DFT results

Q: What does PBEsol ΔSCF on r²SCAN+rVV10 geometries give for an O atom (in C2H3O2; bonded to C; accepting an H bond from N) of reacted acetic acid (split into C2H3O2 (on Hf) and H (on N)) on amino-functionalized (001) facet of monoclinic-phase HfO2, carrying 3.8 NH2 bridges and 3.8 OH bridges per nm² (at a coverage of 0.95/nm²) (remark: not checked against measurements; the surface is metastable, as it has a lower form; other products may be lower)?
A: The O 1s XPS chemical shift referenced to the O atom bonded to C in the free AcOH molecule is -2.05 eV.

Task: estimate the r²SCAN ΔSCF result for an O atom (neighbours Zn at 1.85 Å (which has 4 O), Ga at 1.91 Å (5 O), In at 2.21 Å (6 O); 2.18 Å from the defect) at an O vacancy holding one H (charge +1; as H on metal; the missing O was bonded to 1 In, 1 Ga and 2 Zn; nearest metals Ga at 1.9 Å, Zn at 2.1 Å, Zn at 2.5 Å, In at 2.6 Å and Ga at 3.5 Å) in amorphous InGaZnO4 cooled from the melt at 3 K/ps (remark: not checked against measurements; a learned potential made the glass; without the cell's charged background, about 0.2 eV higher per unit of positive charge).
Answer: E_B(O 1s) − ⟨E_B(O 1s, defect-free film)⟩ -0.64 eV

Task: estimate the r²SCAN ΔSCF on r²SCAN+rVV10 geometries result for an O atom (in a molecule with no bond to the surface; bonded to C and Hf; accepting an H bond from O) of intact adsorbed Hf(MeCp)2Me(OMe) on amorphous SiO2 with 4.1 OH per nm² (coverage 0.69 per nm²) (remark: not checked against measurements; one small patch, and a learned potential made the glass; the surface is metastable, as it has a lower form).
Answer: core-level O 1s binding-energy shift (relative to O bonded to C and Hf in gaseous Hf(MeCp)2Me(OMe)) 0.65 eV, initial-state part of the O 1s shift (relative to O bonded to C and Hf in gaseous Hf(MeCp)2Me(OMe)) 1.22 eV and final-state (screening) part of the O 1s shift (relative to O bonded to C and Hf in gaseous Hf(MeCp)2Me(OMe)) -0.57 eV

Task: estimate the r²SCAN ΔSCF result for a hydroxyl's O at interstitial H (charge +1) in amorphous In-Ga-Zn oxide (In:Ga:Zn = 1:2:1) (remark: a learned potential made the glass; without the cell's charged background, about 0.2 eV higher per unit of positive charge; some sites include a lasting rearrangement of the glass).
Answer: O 1s XPS binding-energy shift from the element's mean in the defect-free film (15-site average) 1.35 eV, shift in O 1s core-electron binding energy (ΔCEBE) from the O average of the film without defects, minimum of 15 sites 0.75 eV and highest O 1s core-level shift among 15 sites, relative to the mean O 1s binding energy of the defect-free film 2.34 eV

Q: What does HSE06 ΔSCF give for an O atom (bonded to 2 Si at 1.60 to 1.64 Å with an angle of 149°; 3.0 Å from the defect's centre; 4.2 Å into the amorphous SiO2 from the interface) at interstitial H (charge -1; 4.5 Å into the amorphous SiO2 from the interface) in a stack of SiO2 film on the Si(001) substrate in model 3 (remark: atoms' shifts narrowly missed their lab check; one small model of the interface)?
A: The ΔBE (O 1s, same atom, with defect minus without) is -0.89 eV.

Task: estimate the r²SCAN ΔSCF on r²SCAN+rVV10 geometries result for an O atom (bonded to C) of intact adsorbed RuCpEt(CO)2 on amorphous Al2O3 with 7.2 OH per nm² (coverage 0.90 per nm²) (remark: not checked against measurements; one small patch, and a learned potential made the glass; the surface is metastable, as it has a lower form).
Answer: core-level O 1s binding-energy shift (relative to O bonded to C in gaseous RuCpEt(CO)2) -0.03 eV, initial-state part of the O 1s shift (relative to O bonded to C in gaseous RuCpEt(CO)2) 0.68 eV and final-state (screening) part of the O 1s shift (relative to O bonded to C in gaseous RuCpEt(CO)2) -0.71 eV

Task: estimate the HSE06 ΔSCF result for an O atom (bonded to 2 Al at 1.78 to 1.96 Å and 1 Ga at 1.94 Å; 1.1 Å into the amorphous Al2O3 from the interface at the Ga face (0001) of Al0.25Ga0.75N) in a stack of Al2O3-on-Al0.25Ga0.75N heterostructure with (0001) substrate orientation (remark: atoms' shifts narrowly missed their lab check; one small model of the interface; the glass has partly ordered).
Answer: O 1s CLS vs. mean BE inside a-Al2O3 0.04 eV

Task: estimate the LAK ΔSCF on r²SCAN geometries result for an O atom (neighbours Ga at 1.85 Å (which has 4 O), Ga at 1.89 Å (5 O), Ga at 2.04 Å (5 O); 2.37 Å from the defect) at an O vacancy (charge +2; the missing O was bonded to 3 Ga; nearest metals Ga at 2.1 Å, Ga at 2.1 Å, Ga at 2.3 Å, Ga at 2.7 Å and Ga at 3.1 Å) in amorphous Ga2O3 (remark: not checked against measurements; a learned potential made the glass; without the cell's charged background, about 0.2 eV higher per unit of positive charge).
Answer: E_B(O 1s) − ⟨E_B(O 1s, defect-free film)⟩ 0.23 eV

Q: What does r²SCAN ΔSCF on r²SCAN+rVV10 geometries give for an O atom (bonded to H and C) of intact adsorbed HCOOH on adsorbate-free Cu (111) facet (at a coverage of 1.14/nm²) (remark: not checked against measurements)?
A: The XPS chemical shift of O 1s vs. O bonded to H and C in the free HCOOH molecule, corrected by adding the adsorbate-free surface's work function is -2.29 eV, the initial-state part of the O 1s shift (relative to O bonded to H and C in gaseous HCOOH, after adding the adsorbate-free surface's work function) is 0.97 eV and the final-state (screening) part of the O 1s shift (relative to O bonded to H and C in gaseous HCOOH, after adding the adsorbate-free surface's work function) is -3.26 eV.

Task: estimate the HSE06 ΔSCF on r²SCAN+rVV10 geometries result for an O atom (in CH3O; bonded to C, and to Al of the surface) of reacted MeOH (split into CH3O (on Al) and H (on N)) on bare AlN(10-10) (coverage 1.08 per nm²) (remark: not checked against measurements; other products may be lower).
Answer: O 1s CLS (ref. O bonded to H and C in MeOH gas) -3.74 eV

Task: estimate the HSE06 ΔSCF on r²SCAN geometries result for an O atom (neighbours Zn at 1.97 Å (which has 4 O), Zn at 2.01 Å (3 O), Zn at 2.03 Å (4 O), In at 2.17 Å (6 O); 3.1 Å from the defect) at an O vacancy (charge 0; the missing O was bonded to 1 Ga and 2 Zn; nearest metals Ga at 1.5 Å, Zn at 1.6 Å, Zn at 2.0 Å, Zn at 3.5 Å and Zn at 3.6 Å) in amorphous In-Ga-Zn-O (In:Ga:Zn = 1:1:2) (remark: not checked against measurements; a learned potential made the glass).
Answer: E_B(O 1s) − ⟨E_B(O 1s, defect-free film)⟩ -0.22 eV

Task: estimate the HSE06 ΔSCF on r²SCAN geometries result for an O atom (of a hydroxyl; neighbours Ga at 1.89 Å (which has 4 O), Zn at 2.15 Å (5 O); H at 0.967 Å; 0.97 Å from the defect) at interstitial H (charge +1; as a hydroxyl; nearest metals Ga at 2.3 Å, Zn at 2.6 Å, Ga at 2.9 Å, In at 3.1 Å and Ga at 3.2 Å) in amorphous In-Ga-Zn oxide (In:Ga:Zn = 2:2:1) (remark: a learned potential made the glass; includes a lasting rearrangement of the glass; without the cell's charged background, about 0.2 eV higher per unit of positive charge).
Answer: E_B(O 1s) − ⟨E_B(O 1s, defect-free film)⟩ 1.75 eV